Calculated properties

## gas-phase reaction e + Sb(SH) → Sb⁺ + SH + 2e
PBE0-D3(BJ)//ωB97X-D3(BJ) results
remark: not checked against measurements; an atom's spin-orbit lowering may be too small
thermochemical reaction threshold ΔE(0 K): 11.18 eV

## gas-phase dissociative electron attachment e⁻ + GaMeCl2 → GaCl2 + CH3⁻
ωB97M-V//ωB97X-D3(BJ) results
remark: not checked against measurements
thermochemical reaction threshold ΔE(0 K): 3.16 eV